Computed values

Sn$_2$SSe in Pmn2$_1$, (100) slab, 6.2 Å thick layer | DFT-HSE06 | E$_{vac}$ − E$_{CBM}$: 4.21 eV
C14 Laves phase ZrRe$_2$, neutral zirconium monovacancy, Re-rich case, periodic cell with 36 atoms | PET-OMat-S (machine-learned potential) | formation energy E$_f$: 3.40 eV
YCo$_3$Ni$_2$ in Cmmm | MACE-MPA-0 (machine-learned potential) | Hill-averaged shear modulus G$_H$: 60.30 GPa | E$_{Hill}$: 158.5 GPa | highest zone-center phonon frequency of the computed cell: 269.2 cm⁻¹ | Voigt-Reuss-Hill Poisson ratio ν$_{VRH}$: 0.314 | polycrystalline longitudinal elastic wave velocity v$_l$: 5.385 km s⁻¹ | transverse sound velocity v$_t$ of the polycrystalline aggregate: 2.804 km s⁻¹
Al$_4$PAs$_2$Sb in R3m, germanium at the antimony position, 1 of 4 replaced | PBE+D3(BJ) (remark: doubtful: the moment doesn't fit the electron count, so bands are partly filled on this k-mesh) | computed largest gap near E$_F$: 0.213 eV | computed electronic gap between occupied and empty levels: 0.000 eV
LiAlS2 in P3m1, (11-20) surface, 5.6 Å film | HSE03 | computed direct gap E$_g$,dir: 3.795 eV
Pt$_4$SSe$_7$, vanadium at the platinum position (site 1 of 3) in a sheet, 1 of 8 replaced | DFT-PBE (remark: doubtful) | E$_{vac}$ − E$_{CBM}$: 4.58 eV
CoNiSi in Pnma, (100) surface, 9.8 Å film | DFT (LDA) (remark: doubtful: it includes the strain energy of another functional's geometry) | specific surface energy: 2.72 J/m²
NiAgCu2Al2 in P4mm | WC | average DOS within approximately ±0.4 eV of the Fermi level: 0.316 states/eV per atom
HfZrS$_2$TeSe, 2D slab | HSEsol (remark: doubtful: the step to a band edge, which was taken from another method's bands, may not hold here) | WF: 5.36 eV
LiInF$_4$ in Pbcn | PBEsol+D3 (remark: doubtful: it includes the strain energy of another functional's geometry) | enthalpy of formation: -2.75 eV per atom
TaNbCN in Cm | DFT-PBE | enthalpy of formation: -0.72 eV per atom
Al$_2$MnCu in P4/mmm, (110) slab, 8.0 Å thick layer | DFT-PBEsol | WF: 4.65 eV